First-principles data

Task: estimate the MACE-MPA-0 (machine-learned potential) result for K2HgSeTe in P21/m.
Answer: bulk modulus 13 GPa

Task: estimate the r2SCAN result for Ga₃B₄P₇ in I4̄m2.
Answer: lattice constant a 3.445 Å and lattice constant c 35.49 Å